{"formula": "cubic ZnRhTe", "sg": "F-43m", "xc": "SevenNet-l3i5 (machine-learned potential)", "bulk modulus B_0 [GPa]": 111}
{"formula": "monoclinic VPO5", "sg": "C2/c", "xc": "DFT-r2SCAN", "bulk modulus B_0 [GPa]": 90}
{"formula": "cubic NbRh2", "sg": "Fd-3m", "case": "on the lattice of NbCo2", "xc": "HSE12", "bulk modulus B_0 [GPa]": 642}
{"formula": "hexagonal NbCu2", "sg": "P6/mmm", "xc": "BLYP", "bulk modulus B_0 [GPa]": 153}
{"formula": "hexagonal Ti4NiGaN2", "sg": "P-6m2", "xc": "PET-OMat-S (machine-learned potential)", "bulk modulus B_0 [GPa]": 161}
{"formula": "tetragonal Cs2ScCl5", "sg": "P4/mmm", "xc": "DFT-r2SCAN", "bulk modulus B_0 [GPa]": 13}
{"formula": "CoPtFe5", "sg": "R3m", "xc": "MACE-MPA-0 (machine-learned potential)", "bulk modulus B_0 [GPa]": 155}
{"formula": "KHgSe", "sg": "C2/m", "xc": "DFT-PBEsol", "bulk modulus B_0 [GPa]": 26}
{"formula": "trigonal Cd3Hg3S4Te2", "sg": "P3m1", "xc": "MACE-MPA-0 (machine-learned potential)", "bulk modulus B_0 [GPa]": 41}
{"formula": "tetragonal Ag2MnGeSe4", "sg": "I-42m", "xc": "DFT-PBEsol", "bulk modulus B_0 [GPa]": 57}
{"formula": "YGe3", "sg": "Cmcm", "xc": "DFT-r2SCAN", "bulk modulus B_0 [GPa]": 81}
{"formula": "rhombohedral V2Se3SH2", "sg": "R3m", "xc": "PET-OMAD-S+D3(BJ) (machine-learned potential)", "remark": "doubtful: it relaxed to a cell whose proportions differ from the given one's by over 8%", "bulk modulus B_0 [GPa]": 76}
{"formula": "orthorhombic TiWNiSi3", "sg": "Amm2", "xc": "MACE-MPA-0 (machine-learned potential)", "remark": "doubtful: it relaxed to a cell whose proportions differ from the given one's by over 8%", "bulk modulus B_0 [GPa]": 145}
{"formula": "monoclinic KGdSeS", "sg": "P2/m", "xc": "DFT-r2SCAN", "bulk modulus B_0 [GPa]": 41}
{"formula": "trigonal Ba2MgS3", "sg": "P-3m1", "xc": "DFT-r2SCAN", "bulk modulus B_0 [GPa]": 52}
{"formula": "rhombohedral Sc4AgNi2Cd", "sg": "R-3m", "case": "on the lattice of Sc4AgNi2Zn", "xc": "DFT-PBEsol", "bulk modulus B_0 [GPa]": 121}
{"formula": "trigonal MgHfN2", "sg": "P3m1", "xc": "DFT-PBEsol", "bulk modulus B_0 [GPa]": 184}
{"formula": "monoclinic Ag2In2STe3", "sg": "C2", "xc": "MACE-MPA-0 (machine-learned potential)", "bulk modulus B_0 [GPa]": 38}
{"formula": "tetragonal PbCdF4", "sg": "P4/mmm", "xc": "DFT-PBEsol", "bulk modulus B_0 [GPa]": 92}
{"formula": "Ta", "sg": "Pm-3n", "xc": "DFT-PBEsol", "bulk modulus B_0 [GPa]": 207, "observed": "Ta (bcc, Im-3m): bulk modulus 200 GPa"}
{"formula": "Cs2NaYbI6", "sg": "Fm-3m", "xc": "SevenNet-0 (machine-learned potential)", "bulk modulus B_0 [GPa]": 10}
{"formula": "In4PAs3", "sg": "Amm2", "xc": "DFT-r2SCAN", "bulk modulus B_0 [GPa]": 60}
{"formula": "tetragonal Mg5Ru4In", "sg": "P4/mmm", "xc": "PET-OMat-S (machine-learned potential)", "bulk modulus B_0 [GPa]": 71}
{"formula": "Pt2Ni2GeSi", "sg": "P4mm", "xc": "DFT-PBEsol", "bulk modulus B_0 [GPa]": 221}